Computed values

- NdCsS2 [No. 194]: PET-OMat-S (machine-learned potential) mean atomic volume 32 Å³ per atom
- Ca2Si [No. 225]: PBEsol mean atomic volume 30 Å³ per atom